DFT results

crystal; case; functional; remark; saddle-point energy with respect to the gaseous reactant [eV]
CH3CH(CH3)OH* → CH3CH(CH2)OH* + H* on Ru(0001) precovered with 11.8 F/nm²; 1.02 nm² of surface per periodic cell; optB88-vdW//rev-vdW-DF2; "the same calculation in rev-vdW-DF2 missed its lab check on clean surfaces' barriers; the barrier may be too high, as the path starts above the reactants' lowest state; any barrier to entering the layer is left out"; -0.06